DFT results

compound; case; functional; remark; activation barrier from the adsorbed reactant [eV]; energy of the transition state relative to the gas-phase reactant [eV]
reaction Hhfac* → hfac* + H* on Rh(211); Hhfac: hexafluoroacetylacetone (enol), hfac: hexafluoroacetylacetonate; optB88-vdW//rev-vdW-DF2; the same calculation in rev-vdW-DF2 missed its lab check; 0.91; -1.33